First-principles data

When the etch step *InCl2 + Cl2(g) → *InCl2-Cl + Cl (on 1 As and 1 In), where Cl is shared with In (Cl2 splitting its Cl-Cl bond; once the site has reacted with 2 Cl2) on bare In0.5Ga0.5As(110) (1.46 nm² cell) is calculated with rev-vdW-DF2//r²SCAN+rVV10 (remark: not checked against measurements; a surface atom is also pulled from its site; the alloy is an ordered stand-in; the reacting atom has left the lattice), the energy of reaction, separated reactants to product is -1.82 eV.

We ran RPBE//r²SCAN+rVV10 on the reaction O-H* + WF6 → O-WF5* + HF (first ligand exchange) on wurtzite ZnO(10-10) with a hydroxylated surface: terminal OH 3.0 nm⁻², bridging OH 3.0 nm⁻², H2O 3.0 nm⁻² (slab model with a 1.34 nm² lateral cell) (remark: not checked against measurements) and found that its reaction energy from separated reactants to separated products, best site found is -0.29 eV.

When the reaction Al(CH3)3(g) + H* → Al(CH3)2* + CH4(g) (exchange with a surface group; the molecule's C atom bonds to the surface group's H atom, and the rest of the molecule stays on the surface) at a surface In atom on InN (0001) face covered with adsorbed hydrogen (H coverage of 3/4 monolayer, surface supercell of 1.30 nm²) is calculated with RPBE//r²SCAN+rVV10 (remark: not checked against measurements; a carrier lies partly on the slab's underside; a structure isn't fully relaxed; its electronic state is in doubt; other bonds change too; the product isn't quite the equation's), the reaction energy ΔE, separated reactants → separated products is -0.93 eV and the desorption energy of the volatile product is -0.22 eV.

We ran HSE06-D3(BJ)//r²SCAN+rVV10 on the reaction SiH3(g) + H* → SiH4(g) (abstraction by a radical) at a surface Ge atom on H-terminated Ge(001)-(2×1) (slab model with a 2.56 nm² lateral cell) (remark: not checked against measurements) and found that its reaction energy ΔE, separated reactants → separated products is -0.85 eV, its energy of reaction from isolated reactants to adsorbed products, before any product desorbs is -1.20 eV and its desorption energy of the volatile product is 0.34 eV.

When the etch step (*Ge)2(*SiH)Ge• + ClF3(g) → (*Ge)2(*SiH)GeF + ClF2(g) (the dangling bond taking F from ClF3) on H/Si0.5Ge0.5(100)-(2×1) at a coverage of one H on each dimer atom (simulation box with 1.22 nm² in-plane area) is calculated with rev-vdW-DF2//r²SCAN+rVV10 (remark: not checked against measurements; a structure isn't fully relaxed; one random arrangement of the alloy; other bonds change too), the overall reaction energy (isolated reactants to isolated products) is -2.65 eV and the E_des of the gaseous product is 2.15 eV.

When the reaction Ge-O + HBr → Ge-Br + H-O of one molecule with one Ge-O bond in GeO2 in the amorphous state (search over bonds of this kind, lowest result) is calculated with r²SCAN+rVV10 (remark: this method missed its lab check on reaction energies; a learned potential made the glass; the attacked bond doesn't fully break), the E(product) − E(empty glass) − E(free molecule) is -1.12 eV.

When the reaction Si-N + H2S → Si-SH + H-N of one molecule with one Si-N bond in Si2N2O in the amorphous state (for one typical Si–N bond of length 1.69 Å, Si bound to 3 N and 1 O, departing N bound to 3 Si, Si–N–Si angles of 121° and 139° to this bond) is calculated with rev-vdW-DF2 on r²SCAN+rVV10 geometries (remark: the same calculation in r2SCAN+rVV10 missed its lab check on reaction energies; a learned potential made the glass; other bonds change too; the attacked bond doesn't fully break), the E(product) − E(empty glass) − E(free molecule) is 1.81 eV.

We ran RPBE//r²SCAN+rVV10 on the ligand transfer F* + Al(CH3)3 → CH3* + AlF(CH3)2, which hands CH3 to a top Al atom (originally bonded to 3 O and 3 F; already with 1 CH3 in place of as many F) on F-terminated α-Al2O3(0001) (15.3 F/nm²) (periodic surface cell, 1.37 nm² in area) (remark: not checked against measurements; a surface atom is also pulled from its site; other bonds change too) and found that its energy of reaction from the isolated reactants to the adsorbed products, without desorption is 0.63 eV.

When the elementary step HI* → H* + I* on the (110) surface of CoAl terminated by both Al and Co, pre-covered with 3.3 I per nm² (slab area 0.91 × 10⁻¹⁴ cm² per cell) is calculated with r²SCAN+rVV10//rev-vdW-DF2 (remark: not checked against measurements; the slab's lower magnetic state isn't used), the reaction energy E_rxn, non-interacting separate adsorbates is -2.76 eV.

We ran RPBE//rev-vdW-DF2 on detachment of the CCHCHCHCH ring from Ir(cyclo[CCHCHCHCH])(CH2CHCHCH2)* on Ir(100), with the ring and Ir(CH2CHCHCH2) both remaining adsorbed (remark: this method puts whole depositions too far uphill; an adsorbate's ring lies on the surface, and has nearly left its metal) and found that its reaction energy E_rxn, non-interacting separate adsorbates is 0.31 eV.

We ran optB88-vdW//rev-vdW-DF2 on the reaction Ni(tmeda)Cl2* → Ni(CH3N(CH3)CH2CHN(CH3)CH3)Cl2* + H* on Al-terminated NiAl(100) (tmeda: tetramethylethylenediamine) (remark: this method puts whole depositions too far uphill) and found that its reaction energy E_rxn, non-interacting separate adsorbates is -0.40 eV.

We ran rev-vdW-DF2 on the dissociation of adsorbed H2 into 2 adsorbed H on Al/Sc-terminated Al3Sc(111) precovered with I at 6.0 atoms/nm² (slab area 1.16 × 10⁻¹⁴ cm² per cell) (remark: not checked against measurements) and found that its reaction energy E_rxn, non-interacting separate adsorbates is -0.56 eV.